Relaxed structures from a DFT study of these cases:
- bis(cyclopentadienyl)ruthenium adsorbed on amorphous MoO3 with 4.1 OH per nm² (a model of molybdenum's native oxide)
- the reaction RuCp2 → C10H9Ru* + H* (by C-H scission, and then H2O leaves to the gas, taking the surface's OH with it; RuCp2 = bis(cyclopentadienyl)ruthenium) on amorphous MoO3 with 4.1 OH per nm² (a model of molybdenum's native oxide)
- the reaction O-H* + RuCp2 → O-Ru(C5H5)* + CpH (RuCp2 = bis(cyclopentadienyl)ruthenium) on amorphous MoO3 with 4.1 OH per nm² (a model of molybdenum's native oxide)
- the reaction RuCp2 → Ru(C5H5)* + C5H5* (RuCp2 = bis(cyclopentadienyl)ruthenium) on amorphous MoO3 with 4.1 OH per nm² (a model of molybdenum's native oxide)

They can include metastable forms and reference structures, such as a clean host or a free molecule. Learned potentials proposed many of the starting structures, and made any amorphous part.

A slab (C5H10Mo24O75Ru), relaxed in r2SCAN+rVV10 with the first 43 atoms held:
115
Lattice="13 0 0 -6.5 11.2583 0 0 0 32.5" pbc="T T F"
O -2.151 4.494 6
O -0.95 9.185 7.229
O 8.567 1.091 7.396
Mo -2.117 4.834 7.626
O -1.539 6.527 7.747
O 6.435 5.624 7.984
O 9.152 5.327 8.115
O -0.499 4.087 8.322
O 10.257 3.019 8.43
O 5.813 8.746 8.506
O 2.169 2.164 8.592
O 3.189 4.625 8.637
Mo -1.074 8.255 8.609
O 0.763 7.199 8.722
Mo 8.963 1.84 8.828
O 2.924 8.847 8.979
O 7.749 3.328 9.081
Mo 7.602 5.463 9.164
O -2.623 8.65 9.317
O 4.824 2.537 9.488
Mo 2.947 3.269 9.6
O 0.022 9.267 9.84
O 9.829 0.616 9.915
O -0.38 1.605 9.937
O 7.693 7.056 9.885
Mo 1.635 8.255 9.87
Mo -0.291 3.282 9.985
O -5.095 9.765 10.029
O 7.378 1.193 10.089
Mo 6.277 8.704 10.109
O -2.503 11.09 10.23
Mo 6.331 2.698 10.397
O 1.331 3.843 10.587
O 6.424 4.612 10.554
O -1.199 6.78 10.633
O 5.244 7.024 10.683
O 5.21 9.742 10.908
Mo -3.538 9.984 10.949
O 9.081 5.018 10.977
O -1.529 3.874 11.064
O 2.178 7.141 11.236
O 3.85 4.557 11.278
O 2.118 9.838 11.312
O 3.05 2.062 11.451
Mo 9.022 0.246 11.619
O 9.108 2.46 11.712
Mo 4.911 5.758 11.889
O -2.7 8.585 11.98
O 5.981 2.436 12.053
Mo 9.699 4.045 12.268
Mo -1.482 7.246 12.256
O 7.138 8.306 12.343
O -4.081 10.918 12.336
O 10.331 0.183 12.642
O 0.163 7.774 12.736
O 7.574 0.528 12.859
O -2.07 5.729 12.983
O 0.951 2.236 13.131
O 6.125 5.145 13.073
O 3.902 6.66 13.1
Mo 2.857 1.75 13.153
Mo 1.977 7.055 13.216
O 4.575 0.738 13.625
O 11.138 3.038 13.568
O 8.664 4.404 13.629
O 3.474 3.148 13.847
O 1.421 5.588 13.834
Mo 6.328 1.167 14.018
Mo 7.093 8.391 14.077
Mo -0.493 2.16 14.266
O -1.855 8.027 14.425
O 12.097 0.507 14.516
O 2.148 8.189 14.482
O 6.625 2.807 14.653
O -4.499 9.202 14.73
O 5.624 9.15 14.681
H -1.776 5.413 14.775
O 7.257 6.734 14.816
O 2.193 0.816 14.878
Mo 6.765 4.775 14.9
H -2.199 10.783 14.9
H 2.775 9.593 15.054
O 6.587 0.176 15.349
O 3.239 10.42 15.349
O -1.693 5.265 15.741
O 5.38 4.939 15.794
H 8.499 6.938 15.774
O -2.434 10.412 15.782
O -0.178 2.734 15.901
Mo -2.444 8.417 15.999
Mo 4.867 10.428 16.193
O 8.115 4.609 16.302
O -3.657 6.96 16.299
Mo -4.348 11.082 16.369
O -6.049 10.654 16.558
Mo 9.861 4.781 16.818
O 11.256 0.656 17.12
O 10.273 3.072 17.083
O -1.196 8.077 17.054
O 4.758 9.176 17.313
O -3.787 9.364 17.374
O 2.488 0.928 17.597
H -4.5 8.813 17.712
Ru -0.933 2.403 17.777
H 1.717 3.201 18.411
O -2.969 5.42 18.375
H -0.24 5.051 18.792
C 0.765 3.039 18.894
C -0.268 4.012 19.082
H 0.842 0.855 19.406
C 0.299 1.787 19.424
C -1.357 3.347 19.731
C -1.019 1.992 19.942
H 10.679 3.795 19.919
H 11.337 1.234 20.359

A slab (C10H16Mo24O75Ru), relaxed in r2SCAN+rVV10 with the first 43 atoms held:
126
Lattice="13 0 0 -6.5 11.2583 0 0 0 32.5" pbc="T T F"
O -2.15 4.494 6
O -0.95 9.185 7.228
O 8.567 1.091 7.396
Mo -2.117 4.834 7.626
O -1.539 6.527 7.747
O 6.435 5.624 7.984
O 9.152 5.327 8.115
O -0.499 4.086 8.322
O 10.257 3.019 8.43
O 5.812 8.746 8.506
O 2.169 2.164 8.592
O 3.189 4.625 8.637
Mo -1.074 8.255 8.609
O 0.763 7.199 8.722
Mo 8.962 1.84 8.828
O 2.924 8.847 8.979
O 7.749 3.328 9.081
Mo 7.602 5.463 9.164
O -2.623 8.65 9.317
O 4.824 2.537 9.488
Mo 2.947 3.269 9.6
O 0.022 9.267 9.84
O 9.829 0.616 9.915
O -0.38 1.605 9.936
O 7.693 7.056 9.885
Mo 1.635 8.255 9.87
Mo -0.29 3.282 9.985
O -5.095 9.765 10.029
O 7.378 1.193 10.089
Mo 6.277 8.704 10.109
O -2.503 11.09 10.23
Mo 6.331 2.698 10.397
O 1.331 3.843 10.587
O 6.424 4.612 10.554
O -1.199 6.78 10.633
O 5.244 7.024 10.683
O 5.21 9.742 10.908
Mo -3.538 9.984 10.949
O 9.081 5.018 10.977
O -1.529 3.874 11.064
O 2.178 7.141 11.236
O 3.85 4.557 11.278
O 2.118 9.838 11.312
O 3.052 2.058 11.456
Mo 9.03 0.249 11.625
O 9.091 2.454 11.695
Mo 4.903 5.766 11.894
O -2.721 8.582 11.977
O 5.97 2.432 12.052
Mo 9.681 4.039 12.27
Mo -1.51 7.234 12.256
O 7.131 8.291 12.403
O -4.083 10.896 12.351
O 10.333 0.196 12.669
O 7.559 0.515 12.84
O 0.151 7.761 12.759
O -2.127 5.741 12.939
O 0.837 1.97 12.988
Mo 2.769 1.692 13.13
O 6.122 5.169 13.077
O 3.89 6.673 13.098
Mo 1.952 7.091 13.203
O 11.103 3.066 13.5
O 4.527 0.774 13.636
O 8.609 4.388 13.607
O 1.447 5.619 13.849
O 3.237 3.117 13.898
Mo 6.3 1.151 13.996
Mo 7.08 8.381 14.137
Mo -0.516 2.221 14.221
O -1.898 8.028 14.459
O 2.183 8.239 14.462
O 6.637 2.772 14.639
O 5.652 9.245 14.71
O -4.506 9.17 14.801
O 11.974 0.703 14.939
O 2.122 0.764 14.913
Mo 6.804 4.755 14.889
O 7.201 6.731 14.907
H -2.238 10.763 14.95
H 2.828 9.519 15.034
O 6.556 0.143 15.319
O 3.301 10.319 15.424
O 0.103 3.219 15.459
H -0.884 4.673 15.723
O 5.378 4.829 15.753
O -2.474 10.405 15.831
H 2.662 4.391 15.925
O -1.593 5.297 15.989
H 8.549 6.864 15.966
Mo -2.452 8.388 16.049
H 3.773 6.83 16.21
O 8.132 4.57 16.261
Mo 4.875 10.427 16.318
Mo -4.383 11.08 16.425
O -3.594 6.889 16.452
C 2.364 5.143 16.639
O 10.336 2.876 16.719
O -6.099 10.661 16.674
Mo 9.915 4.547 16.844
C 2.953 6.436 16.785
O -1.15 8.136 17.066
H 10.737 1.456 17.189
O 4.856 9.073 17.32
O -3.802 9.358 17.421
O 10.959 0.509 17.476
O 2.472 0.962 17.614
H 4.545 2.878 17.649
C 1.321 5.019 17.614
H 0.699 4.149 17.757
C 2.261 7.104 17.833
H -4.508 8.816 17.788
H 2.507 8.087 18.209
H 6.156 4.921 18.354
C 1.263 6.231 18.362
C 4.465 3.468 18.549
O 9.945 4.907 18.494
Ru 3.233 5.265 18.625
C 5.31 4.557 18.916
H 0.565 6.456 19.153
H 2.682 2.57 19.551
C 3.467 3.309 19.564
C 4.831 5.063 20.158
C 3.687 4.306 20.561
H 5.227 5.925 20.676
H 3.109 4.447 21.46

A slab (C10H16Mo24O75Ru), relaxed in r2SCAN+rVV10 with the first 43 atoms held:
126
Lattice="13 0 0 -6.5 11.2583 0 0 0 32.5" pbc="T T F"
O -2.151 4.494 6
O -0.95 9.185 7.229
O 8.567 1.091 7.396
Mo -2.117 4.834 7.626
O -1.539 6.527 7.747
O 6.435 5.624 7.984
O 9.152 5.327 8.115
O -0.499 4.087 8.322
O 10.257 3.019 8.43
O 5.813 8.746 8.506
O 2.169 2.164 8.592
O 3.189 4.625 8.637
Mo -1.074 8.255 8.609
O 0.763 7.199 8.722
Mo 8.963 1.84 8.828
O 2.924 8.847 8.979
O 7.749 3.328 9.081
Mo 7.602 5.463 9.164
O -2.623 8.65 9.317
O 4.824 2.537 9.488
Mo 2.947 3.269 9.6
O 0.022 9.267 9.84
O 9.829 0.616 9.915
O -0.38 1.605 9.937
O 7.693 7.056 9.885
Mo 1.635 8.255 9.87
Mo -0.291 3.282 9.985
O -5.095 9.765 10.029
O 7.378 1.193 10.089
Mo 6.277 8.704 10.109
O -2.503 11.09 10.23
Mo 6.331 2.698 10.397
O 1.331 3.843 10.587
O 6.424 4.612 10.554
O -1.199 6.78 10.633
O 5.244 7.024 10.683
O 5.21 9.742 10.908
Mo -3.538 9.984 10.949
O 9.081 5.018 10.977
O -1.529 3.874 11.064
O 2.178 7.141 11.236
O 3.85 4.557 11.278
O 2.118 9.838 11.312
O 3.047 2.05 11.458
Mo 9.013 0.25 11.625
O 9.056 2.477 11.743
Mo 4.926 5.745 11.883
O 5.957 2.409 12.043
O -2.698 8.597 11.986
Mo -1.449 7.289 12.241
Mo 9.687 4.05 12.284
O 7.125 8.226 12.388
O -4.093 10.876 12.356
O 10.326 0.215 12.655
O 0.189 7.83 12.716
O 7.553 0.497 12.847
O 0.828 1.972 12.972
O -2.052 5.821 13.045
Mo 2.777 1.711 13.144
O 6.099 5.13 13.103
O 3.895 6.655 13.112
Mo 2.005 7.062 13.2
O 11.149 3.124 13.475
O 4.493 0.791 13.667
O 8.699 4.458 13.67
O 1.36 5.607 13.769
O 3.209 3.16 13.872
Mo 6.289 1.145 13.994
Mo 7.048 8.333 14.115
Mo -0.496 2.25 14.211
O -1.766 8.265 14.425
O 2.149 8.191 14.49
O 6.629 2.772 14.597
H -1.631 5.567 14.721
O 5.714 9.308 14.713
O -4.376 8.9 14.809
O 11.957 0.74 14.903
O 2.08 0.806 14.941
Mo 6.683 4.735 14.939
O 7.032 6.694 14.915
H 2.861 9.474 14.987
H -2.277 10.97 15.098
O 6.519 0.144 15.333
O 3.314 10.3 15.339
O 0.137 3.257 15.449
H -0.755 4.573 15.611
O -1.452 5.295 15.657
H 8.543 6.724 15.778
Mo -2.697 8.496 15.825
O 5.313 4.768 15.867
O -2.539 10.538 15.94
H 1.502 5.316 16.026
O -3.537 6.73 16.127
Mo 4.848 10.489 16.299
O 10.396 2.997 16.434
O 8.042 4.506 16.353
H 3.638 6.865 16.5
Mo -4.435 11.205 16.512
H 1.011 9.562 16.611
Mo 9.819 4.62 16.684
O -6.164 10.767 16.694
H 10.679 1.544 17.03
C 1.934 5.509 16.994
C 3.07 6.323 17.24
O -1.426 8.229 17.156
O 4.81 9.168 17.339
O 10.833 0.609 17.379
O -3.98 9.39 17.389
C 0.8 9.15 17.584
O 2.373 1.097 17.687
H -4.754 8.936 17.739
C -0.415 8.468 17.959
C 1.469 4.995 18.246
O 10.036 4.903 18.323
Ru 1.371 7.187 18.321
H 0.629 4.331 18.388
C 3.322 6.313 18.646
C 1.56 9.3 18.778
H 2.506 9.815 18.854
H 4.115 6.848 19.145
C 2.338 5.48 19.266
C -0.342 8.098 19.344
C 0.871 8.644 19.849
H -1.105 7.562 19.887
H 2.259 5.268 20.321
H 1.215 8.579 20.87

A slab (C10H16Mo24O75Ru), relaxed in r2SCAN+rVV10 with the first 43 atoms held:
126
Lattice="13 0 0 -6.5 11.2583 0 0 0 32.5" pbc="T T F"
O -2.151 4.494 6
O -0.95 9.185 7.229
O 8.567 1.091 7.396
Mo -2.117 4.834 7.626
O -1.539 6.527 7.747
O 6.435 5.624 7.984
O 9.152 5.327 8.115
O -0.499 4.087 8.322
O 10.257 3.019 8.43
O 5.813 8.746 8.506
O 2.169 2.164 8.592
O 3.189 4.625 8.637
Mo -1.074 8.255 8.609
O 0.763 7.199 8.722
Mo 8.963 1.84 8.828
O 2.924 8.847 8.979
O 7.749 3.328 9.081
Mo 7.602 5.463 9.164
O -2.623 8.65 9.317
O 4.824 2.537 9.488
Mo 2.947 3.269 9.6
O 0.022 9.267 9.84
O 9.829 0.616 9.915
O -0.38 1.605 9.937
O 7.693 7.056 9.885
Mo 1.635 8.255 9.87
Mo -0.291 3.282 9.985
O -5.095 9.765 10.029
O 7.378 1.193 10.089
Mo 6.277 8.704 10.109
O -2.503 11.09 10.23
Mo 6.331 2.698 10.397
O 1.331 3.843 10.587
O 6.424 4.612 10.554
O -1.199 6.78 10.633
O 5.244 7.024 10.683
O 5.21 9.742 10.908
Mo -3.538 9.984 10.949
O 9.081 5.018 10.977
O -1.529 3.874 11.064
O 2.178 7.141 11.236
O 3.85 4.557 11.278
O 2.118 9.838 11.312
O 3.047 2.048 11.462
Mo 9.027 0.247 11.621
O 9.07 2.47 11.744
Mo 4.913 5.755 11.885
O 5.968 2.429 12.05
O -2.705 8.587 11.984
Mo 9.689 4.052 12.285
Mo -1.464 7.272 12.25
O 7.094 8.239 12.406
O -4.092 10.88 12.352
O 10.328 0.199 12.665
O 0.181 7.827 12.716
O 7.548 0.499 12.827
O 0.854 1.966 13.014
O -2.053 5.779 13.016
Mo 2.794 1.701 13.15
O 6.119 5.128 13.072
O 3.891 6.648 13.107
Mo 1.977 7.069 13.198
O 11.158 3.109 13.469
O 4.534 0.777 13.621
O 8.697 4.447 13.676
O 1.359 5.611 13.786
O 3.257 3.144 13.872
Mo 6.296 1.145 13.976
Mo 7.081 8.351 14.135
Mo -0.499 2.24 14.225
O -1.799 8.094 14.438
O 2.159 8.196 14.48
O 6.633 2.768 14.617
O 5.725 9.297 14.72
H -1.645 5.548 14.77
O -4.39 9.022 14.754
O 11.953 0.722 14.895
Mo 6.648 4.724 14.92
O 7.057 6.713 14.915
O 2.192 0.779 14.952
H 2.874 9.458 15.053
O 6.544 0.139 15.306
H -2.095 10.87 15.253
O 3.337 10.273 15.411
O 0.108 3.233 15.487
H -0.782 4.533 15.652
O -1.491 5.245 15.697
O 5.223 4.804 15.754
H 8.501 6.669 15.776
Mo -2.678 8.397 15.875
O -2.451 10.44 16.049
H 1.531 5.397 16.093
O -3.582 6.633 16.127
O 10.28 2.944 16.331
Mo 4.892 10.487 16.328
O 7.951 4.495 16.361
H 3.64 7.028 16.428
H 0.709 9.524 16.47
Mo -4.372 11.147 16.505
Mo 9.754 4.562 16.664
O -6.123 10.782 16.658
H 10.678 1.515 17.029
C 1.995 5.642 17.035
C 3.117 6.5 17.209
O -1.53 7.909 17.292
O 10.886 0.612 17.412
O 4.909 9.178 17.378
O -4.016 9.301 17.362
C 0.59 9.185 17.485
O 2.444 1.011 17.702
H -4.797 8.867 17.72
C -0.497 8.397 17.983
O 9.997 4.765 18.306
C 1.607 5.152 18.319
Ru 1.426 7.341 18.327
H 0.795 4.471 18.52
C 3.432 6.537 18.6
C 1.42 9.498 18.601
H 2.308 10.111 18.573
H 4.227 7.112 19.048
C 2.501 5.7 19.287
C -0.303 8.157 19.382
C 0.873 8.869 19.764
H -0.969 7.593 20.015
H 2.475 5.516 20.35
H 1.279 8.924 20.762

A slab (C10H16Mo24O75Ru), relaxed in r2SCAN+rVV10 with the first 43 atoms held:
126
Lattice="13 0 0 -6.5 11.2583 0 0 0 32.5" pbc="T T F"
O -2.15 4.494 6
O -0.95 9.185 7.228
O 8.567 1.091 7.396
Mo -2.117 4.834 7.626
O -1.539 6.527 7.747
O 6.435 5.624 7.984
O 9.152 5.327 8.115
O -0.499 4.086 8.322
O 10.257 3.019 8.43
O 5.812 8.746 8.506
O 2.169 2.164 8.592
O 3.189 4.625 8.637
Mo -1.074 8.255 8.609
O 0.763 7.199 8.722
Mo 8.962 1.84 8.828
O 2.924 8.847 8.979
O 7.749 3.328 9.081
Mo 7.602 5.463 9.164
O -2.623 8.65 9.317
O 4.824 2.537 9.488
Mo 2.947 3.269 9.6
O 0.022 9.267 9.84
O 9.829 0.616 9.915
O -0.38 1.605 9.936
O 7.693 7.056 9.885
Mo 1.635 8.255 9.87
Mo -0.29 3.282 9.985
O -5.095 9.765 10.029
O 7.378 1.193 10.089
Mo 6.277 8.704 10.109
O -2.503 11.09 10.23
Mo 6.331 2.698 10.397
O 1.331 3.843 10.587
O 6.424 4.612 10.554
O -1.199 6.78 10.633
O 5.244 7.024 10.683
O 5.21 9.742 10.908
Mo -3.538 9.984 10.949
O 9.081 5.018 10.977
O -1.529 3.874 11.064
O 2.178 7.141 11.236
O 3.85 4.557 11.278
O 2.118 9.838 11.312
O 2.99 2.047 11.432
Mo 9.037 0.248 11.626
O 9.096 2.451 11.686
Mo 4.908 5.764 11.893
O -2.706 8.585 11.988
O 5.96 2.449 12.056
Mo 9.679 4.039 12.272
Mo -1.498 7.231 12.259
O -4.1 10.881 12.348
O 7.087 8.305 12.453
O 10.31 0.185 12.71
O 7.545 0.537 12.797
O 0.161 7.773 12.761
O -2.113 5.731 12.933
Mo 2.72 1.704 13.117
O 0.782 1.896 13.073
O 6.127 5.171 13.088
O 3.915 6.707 13.087
Mo 2.003 7.202 13.213
O 4.499 0.796 13.547
O 11.073 3.037 13.522
O 8.606 4.385 13.605
O 3.188 3.14 13.849
Mo 6.251 1.173 13.915
O 1.521 5.811 14.024
Mo 7.076 8.353 14.185
Mo -0.576 2.197 14.301
O 2.298 8.486 14.328
O -1.888 7.947 14.476
O 6.614 2.762 14.644
O -4.476 9.099 14.818
O 5.709 9.331 14.839
O 2.223 0.752 14.93
Mo 6.765 4.738 14.903
O 7.189 6.697 14.944
H -2.174 10.636 14.895
O 11.896 0.718 15.108
O 6.485 0.085 15.19
H 2.925 9.51 15.225
O 0.07 3.238 15.483
O 5.317 4.847 15.711
H -0.87 4.693 15.803
O -2.389 10.318 15.792
O -1.614 5.295 16.031
H 8.519 6.831 16.023
O 3.206 10.148 15.967
Mo -2.441 8.311 16.063
O 8.101 4.532 16.253
H 1.272 9.751 16.346
O -3.618 6.844 16.499
Mo 5.207 10.313 16.494
Mo -4.194 11.137 16.47
H 8.15 1.259 16.626
O 10.32 2.853 16.647
Mo 9.888 4.512 16.836
C 2.087 10.259 16.875
O -5.926 10.891 16.863
O -1.13 8.094 17.08
H 10.842 1.364 17.201
C 8.175 0.404 17.285
O -3.745 9.35 17.426
O 10.969 0.483 17.639
O 2.875 0.992 17.593
O 5.344 9.048 17.582
H -4.486 8.85 17.784
C 2.3 9.702 18.265
C 7.404 0.268 18.453
O 9.903 4.781 18.51
H 2.746 8.738 18.463
H 6.68 0.974 18.833
Ru 9.448 0.376 19.114
C 1.296 10.289 19.074
H 11.276 2.659 19.429
C 10.672 1.999 20.033
H 0.894 9.887 19.992
H 8.757 3.101 20.115
H 12.043 0.256 20.435
C 9.332 2.229 20.385
C 11.077 0.718 20.566
C 8.876 1.077 21.104
C 9.973 0.162 21.247
H 7.884 0.936 21.504
H 3.448 10.468 21.754

A slab (C10H16Mo24O75Ru, net moment 2 μB), relaxed in r2SCAN+rVV10 with the first 43 atoms held:
126
Lattice="13 0 0 -6.5 11.2583 0 0 0 32.5" pbc="T T F"
O -2.15 4.494 6
O -0.95 9.185 7.228
O 8.567 1.091 7.396
Mo -2.117 4.834 7.626
O -1.539 6.527 7.747
O 6.435 5.624 7.984
O 9.152 5.327 8.115
O -0.499 4.086 8.322
O 10.257 3.019 8.43
O 5.812 8.746 8.506
O 2.169 2.164 8.592
O 3.189 4.625 8.637
Mo -1.074 8.255 8.609
O 0.763 7.199 8.722
Mo 8.962 1.84 8.828
O 2.924 8.847 8.979
O 7.749 3.328 9.081
Mo 7.602 5.463 9.164
O -2.623 8.65 9.317
O 4.824 2.537 9.488
Mo 2.947 3.269 9.6
O 0.022 9.267 9.84
O 9.829 0.616 9.915
O -0.38 1.605 9.936
O 7.693 7.056 9.885
Mo 1.635 8.255 9.87
Mo -0.29 3.282 9.985
O -5.095 9.765 10.029
O 7.378 1.193 10.089
Mo 6.277 8.704 10.109
O -2.503 11.09 10.23
Mo 6.331 2.698 10.397
O 1.331 3.843 10.587
O 6.424 4.612 10.554
O -1.199 6.78 10.633
O 5.244 7.024 10.683
O 5.21 9.742 10.908
Mo -3.538 9.984 10.949
O 9.081 5.018 10.977
O -1.529 3.874 11.064
O 2.178 7.141 11.236
O 3.85 4.557 11.278
O 2.118 9.838 11.312
O 2.997 2.046 11.431
Mo 9.039 0.247 11.626
O 9.102 2.449 11.681
Mo 4.9 5.769 11.9
O -2.714 8.58 11.982
O 5.963 2.448 12.056
Mo 9.681 4.037 12.269
Mo -1.504 7.229 12.258
O -4.098 10.881 12.35
O 7.112 8.296 12.452
O 10.312 0.184 12.712
O 7.547 0.538 12.795
O 0.154 7.778 12.759
O -2.114 5.727 12.933
Mo 2.724 1.711 13.115
O 0.782 1.893 13.055
O 6.098 5.162 13.095
O 3.902 6.712 13.085
Mo 1.993 7.209 13.215
O 11.078 3.029 13.523
O 4.493 0.809 13.558
O 8.6 4.379 13.594
O 3.177 3.157 13.837
Mo 6.256 1.171 13.919
O 1.51 5.824 14.034
Mo 7.083 8.371 14.182
Mo -0.568 2.184 14.291
O 2.282 8.499 14.323
O -1.91 7.968 14.46
O 6.628 2.741 14.659
O -4.499 9.149 14.837
O 5.648 9.256 14.797
O 2.218 0.781 14.943
Mo 6.785 4.742 14.916
O 7.208 6.722 14.934
H -2.188 10.668 14.881
O 11.922 0.689 15.09
O 6.48 0.075 15.187
H 2.919 9.536 15.212
O 0.089 3.221 15.466
H -0.845 4.716 15.77
O 5.394 4.833 15.818
O -2.395 10.345 15.779
O 3.199 10.181 15.947
O -1.593 5.307 16.005
H 8.546 6.844 16.037
Mo -2.428 8.334 16.06
O 8.173 4.516 16.248
H 1.265 9.791 16.333
O -3.592 6.874 16.513
Mo 5.198 10.313 16.483
Mo -4.192 11.149 16.474
H 8.164 1.298 16.612
O 10.394 2.84 16.659
Mo 9.934 4.496 16.836
C 2.084 10.295 16.86
O -5.915 10.855 16.865
O -1.093 8.122 17.047
H 10.871 1.379 17.203
C 8.183 0.442 17.271
O -3.706 9.373 17.439
O 10.991 0.491 17.639
O 2.845 1.002 17.612
O 5.292 9.035 17.558
H -4.437 8.867 17.808
C 2.295 9.733 18.249
C 7.412 0.311 18.438
H 2.731 8.764 18.445
O 9.946 4.785 18.509
H 6.694 1.021 18.82
Ru 9.458 0.401 19.103
C 1.294 10.327 19.058
H 11.308 2.661 19.429
C 10.694 2.008 20.029
H 0.889 9.926 19.975
H 8.792 3.131 20.103
H 12.042 0.248 20.434
C 9.355 2.252 20.375
C 11.081 0.72 20.562
C 8.882 1.103 21.089
C 9.967 0.176 21.237
H 7.886 0.973 21.484
H 3.429 10.481 21.742

A slab (C10H16Mo24O75Ru, net moment 2 μB), relaxed in r2SCAN+rVV10 with the first 43 atoms held:
126
Lattice="13 0 0 -6.5 11.2583 0 0 0 32.5" pbc="T T F"
O -2.15 4.494 6
O -0.95 9.185 7.228
O 8.567 1.091 7.396
Mo -2.117 4.834 7.626
O -1.539 6.527 7.747
O 6.435 5.624 7.984
O 9.152 5.327 8.115
O -0.499 4.086 8.322
O 10.257 3.019 8.43
O 5.812 8.746 8.506
O 2.169 2.164 8.592
O 3.189 4.625 8.637
Mo -1.074 8.255 8.609
O 0.763 7.199 8.722
Mo 8.962 1.84 8.828
O 2.924 8.847 8.979
O 7.749 3.328 9.081
Mo 7.602 5.463 9.164
O -2.623 8.65 9.317
O 4.824 2.537 9.488
Mo 2.947 3.269 9.6
O 0.022 9.267 9.84
O 9.829 0.616 9.915
O -0.38 1.605 9.936
O 7.693 7.056 9.885
Mo 1.635 8.255 9.87
Mo -0.29 3.282 9.985
O -5.095 9.765 10.029
O 7.378 1.193 10.089
Mo 6.277 8.704 10.109
O -2.503 11.09 10.23
Mo 6.331 2.698 10.397
O 1.331 3.843 10.587
O 6.424 4.612 10.554
O -1.199 6.78 10.633
O 5.244 7.024 10.683
O 5.21 9.742 10.908
Mo -3.538 9.984 10.949
O 9.081 5.018 10.977
O -1.529 3.874 11.064
O 2.178 7.141 11.236
O 3.85 4.557 11.278
O 2.118 9.838 11.312
O 2.996 2.046 11.431
Mo 9.039 0.247 11.626
O 9.1 2.448 11.683
Mo 4.9 5.769 11.9
O -2.714 8.581 11.982
O 5.963 2.448 12.056
Mo 9.679 4.038 12.271
Mo -1.503 7.23 12.258
O -4.098 10.881 12.35
O 7.111 8.295 12.453
O 10.312 0.184 12.711
O 7.548 0.538 12.795
O 0.154 7.778 12.759
O -2.115 5.729 12.933
Mo 2.724 1.711 13.116
O 0.783 1.894 13.057
O 6.096 5.161 13.097
O 3.902 6.713 13.085
Mo 1.994 7.209 13.215
O 11.078 3.03 13.525
O 4.493 0.807 13.557
O 8.597 4.381 13.595
O 3.178 3.156 13.837
Mo 6.255 1.171 13.919
O 1.51 5.823 14.034
Mo 7.081 8.371 14.183
Mo -0.568 2.185 14.293
O 2.282 8.498 14.324
O -1.911 7.967 14.462
O 6.625 2.741 14.659
O -4.5 9.148 14.838
O 5.647 9.258 14.796
O 2.219 0.78 14.943
Mo 6.779 4.742 14.918
O 7.202 6.722 14.937
H -2.189 10.666 14.881
O 11.92 0.69 15.092
O 6.48 0.075 15.187
H 2.918 9.535 15.213
O 0.088 3.222 15.469
H -0.849 4.716 15.777
O 5.389 4.832 15.82
O -2.395 10.344 15.779
O 3.198 10.181 15.948
O -1.596 5.306 16.011
H 8.542 6.845 16.039
Mo -2.43 8.333 16.061
O 8.168 4.516 16.25
H 1.264 9.789 16.334
O -3.596 6.873 16.514
Mo 5.198 10.314 16.483
Mo -4.192 11.149 16.475
H 8.163 1.297 16.616
O 10.389 2.841 16.663
Mo 9.929 4.497 16.84
C 2.083 10.293 16.861
O -5.916 10.857 16.865
O -1.096 8.121 17.049
H 10.869 1.379 17.206
C 8.182 0.44 17.273
O -3.707 9.373 17.439
O 10.99 0.491 17.641
O 2.844 1.002 17.613
O 5.293 9.035 17.557
H -4.439 8.868 17.809
C 2.294 9.731 18.25
C 7.411 0.307 18.441
H 2.731 8.762 18.446
O 9.939 4.785 18.513
H 6.693 1.017 18.823
Ru 9.457 0.398 19.105
C 1.293 10.323 19.059
H 11.305 2.658 19.433
C 10.692 2.004 20.034
H 0.889 9.922 19.976
H 8.789 3.126 20.108
H 12.041 0.244 20.437
C 9.352 2.248 20.38
C 11.079 0.716 20.565
C 8.88 1.097 21.092
C 9.966 0.17 21.239
H 7.884 0.966 21.486
H 3.427 10.475 21.743
